Simulation summary

At the r²SCAN level, an O vacancy near the interface of orthorhombic Hf0.5Zr0.5O2(100) on amorphous SiO2 (0.6 Å into the amorphous SiO2 from interface 1, at a site bonded to 1 Hf + 1 Si) (remark: one site in one model; shallow levels aren't counted; includes a wider rearrangement of the stack) shows a lowest-formation-energy charge state at the VBM of orthorhombic Hf0.5Zr0.5O2 of 2 e and a q_stable at EF = E_CBM of orthorhombic Hf0.5Zr0.5O2 of 0.00 e.